* amorphous In-Ga-Zn-O (In:Ga:Zn = 1:1:2), In atom (neighbours O at 2.07, 2.09, 2.10 and 2.18 Å; nearest metal Zn at 3.00 Å; 2.02 Å from the defect) at an O vacancy (charge +1; the missing O was bonded to 1 In, 1 Ga and 1 Zn; nearest metals Ga at 1.6 Å, In at 2.0 Å, Zn at 2.4 Å, Zn at 3.2 Å and Zn at 3.3 Å): HSE06 on r2SCAN geometries (remark: not checked against measurements; a learned potential made the glass; this method's Ga and In couplings were 30 to 70% too small in two measured radicals; the isotropic part lacks core polarization; this form is never the stable one in HSE06) isotropic hyperfine interaction with the indium-115 nucleus 684 MHz, weakest principal hyperfine coupling to the indium-115 nucleus 651 MHz, ¹¹⁵In A-tensor principal value (middle by absolute value) 656 MHz, largest-magnitude principal value of the ¹¹⁵In hyperfine tensor 745 MHz
* low-density amorphous InGaZnO4 (4.75 g/cm³), In atom (neighbours O at 2.07, 2.09, 2.15, 2.16 and 2.25 Å; nearest metal Ga at 2.98 Å; 2.73 Å from the defect) at an O vacancy holding two H (charge +1; as two H on metals; the missing O was bonded to 1 In and 3 Zn; nearest metals Zn at 1.8 Å, In at 2.0 Å, Zn at 2.1 Å, Zn at 3.0 Å and Zn at 3.1 Å): LAK on r2SCAN geometries (remark: a learned potential made the glass; the structure isn't a minimum in HSE06; the isotropic part lacks core polarization; this form is never the stable one in HSE06) isotropic hyperfine interaction with the indium-115 nucleus -40.3 MHz, weakest principal hyperfine coupling to the indium-115 nucleus -38.5 MHz, ¹¹⁵In A-tensor principal value (middle by absolute value) -40.6 MHz, largest-magnitude principal value of the ¹¹⁵In hyperfine tensor -41.7 MHz